DFT results

Task: estimate the HSE result for thallium carbonate (Tl₂CO₃) (C2/m, no. 12).
Answer: theoretical minimum direct band gap 4.02 eV

Q: What does r²SCAN give for MgHg3S4 (P-43m)?
A: The shear modulus is 16 GPa and the elastic modulus (E) is 43 GPa.

Q: What does r²SCAN give for Ag3Rh2IrS6 (C2/m)?
A: The shear modulus is 27 GPa and the elastic modulus (E) is 73 GPa.

Task: estimate the r²SCAN result for RbDyHgTe₃ (Cmcm, no. 63) (remark: 4f moments left out).
Answer: magnetization M 0.00 μB/atom

Task: estimate the r²SCAN result for a (112̄0)-oriented surface of Chevrel phase ErMo₆S₈.
Answer: WF 5.23 eV

Q: What does r²SCAN give for ZnIn2PbP4 (I-42m)?
A: The hydrogenic donor ionization energy ED is 2.1 meV, the donor Bohr radius is 213.0 angstrom and the static permittivity εs in the screened Coulomb potential of a point charge is 16.3.

Q: What does r²SCAN+U, at the ground state's structure give for Ca3AlN3 (P21/c)?
A: The predicted position of the Eu(II) 5d state below the host CB edge is 0.67 eV.

Q: What does r²SCAN give for pyrochlore neodymium ruthenate (spin-unpolarized)?
A: The E_form is -2.28 eV/atom.

Task: estimate the G0W0 from r²SCAN result for Ruddlesden–Popper NaLaTiO₄ (start: r²SCAN).
Answer: minimum over k of Ec(k) − Ev(k) in r2SCAN-based G0W0 4.95 eV and r2SCAN-based G0W0 direct–fundamental gap difference 0.12 eV

Task: estimate the r²SCAN result for LaIrIn₂ (Cmcm, no. 63).
Answer: bulk modulus K 90 GPa

Q: What does r²SCAN+rVV10 give for a (118)-oriented surface of YIr₂In₇ (I4/mmm, no. 139)?
A: The specific surface energy is 1.22 J/m2.

Task: estimate the HSE result for Sr₆ZrO₈ (Fm3̄m, no. 225).
Answer: theoretical minimum direct band gap 5.32 eV, theoretical energy gap including spin-orbit interaction 5.30 eV, ρ_calc 4.76 g cm⁻³ and E_hull (compound itself excluded from the hull) 7 meV/atom